With r²SCAN+rVV10, we obtain for CoSn₂(110)/TiN(100) an interfacial work of separation of 0.936 J m⁻², a minimum interfacial distance of 2.97 Å and a contact potential of 1.62 eV.

Calculations on C2/m CuAl(001) on C2/m Ga4GeO8(001) with r²SCAN+rVV10 (remark: this method failed a lab check: work of separation) yield an interfacial work of separation of 1.90 J m⁻².

Calculations on Al(110)/Sb₂AsS₂(201̄) with r²SCAN+rVV10 (remark: this method failed a lab check: work of separation) yield an interfacial work of separation of 0.678 J m⁻².

With r²SCAN+rVV10, we obtain for tetragonal YSi₂(001)/Cu₂ZnSnS₄(100) (remark: this method failed a lab check: work of separation) an interfacial work of separation of 1.59 J m⁻².

Calculations on KCl(100)/RbH(100) with r²SCAN+rVV10 yield an interfacial work of separation of 0.155 J m⁻², a minimum interfacial distance of 3.17 Å and a dipole potential step across the interface of 0.0674 eV.

With r²SCAN+rVV10, we obtain for Ti(101̄1)/Ir(110) an interfacial work of separation of 6.78 J m⁻², a minimum interfacial distance of 2.38 Å and a contact potential of -1.03 eV.

With r²SCAN+rVV10, we obtain for Al₂TiO₅(010)/Ge(110) an interfacial work of separation of 0.717 J m⁻², a minimum interfacial distance of 1.92 Å and a dipole potential step across the interface of 0.797 eV.

With r²SCAN+rVV10, we obtain for F-43m GaSb(110) on Fddd Sc2Se3(001) an interfacial work of separation of 0.300 J m⁻², a minimum interfacial distance of 2.58 Å and a dipole potential step across the interface of 0.185 eV.

Calculations on PtSb(101̄0)/ZnSnP₂(101) with r²SCAN+rVV10 (remark: this method failed a lab check: work of separation) yield an interfacial work of separation of 1.07 J m⁻².

With r²SCAN+rVV10, we obtain for Pm-3n W(111) on Pbcn W2C(101) an interfacial work of separation of 6.19 J m⁻², a minimum interfacial distance of 2.17 Å and a contact potential of -0.0977 eV.

Calculations on Sn(110)/ZrTe₅(010) with r²SCAN+rVV10 yield an interfacial work of separation of 0.270 J m⁻², a minimum interfacial distance of 2.93 Å and a contact potential of -0.0826 eV.

Calculations on Xe(100)/LuN(100) with r²SCAN+rVV10 yield an interfacial work of separation of 0.205 J m⁻², a minimum interfacial distance of 3.61 Å and a dipole potential step across the interface of -0.375 eV.

Calculations on F-43m ZnS(110) on F-43m BeS(110) with r²SCAN+rVV10 yield an interfacial work of separation of 0.168 J m⁻², a minimum interfacial distance of 2.23 Å and a dipole potential step across the interface of -0.304 eV.

Calculations on CuSe₂(101)/SrNbO₃(010) with r²SCAN+rVV10 yield an interfacial work of separation of 1.84 J m⁻², a minimum interfacial distance of 3.00 Å and a contact potential of 2.91 eV.

Calculations on ZrSe₃(001)/MgO(100) with r²SCAN+rVV10 yield an interfacial work of separation of 0.341 J m⁻², a minimum interfacial distance of 3.24 Å and a dipole potential step across the interface of 0.00423 eV.

With r²SCAN+rVV10, we obtain for Pm-3m BaMoO3(110) on Pnma LaInO3(100) (remark: this method failed a lab check: work of separation) an interfacial work of separation of 2.76 J m⁻².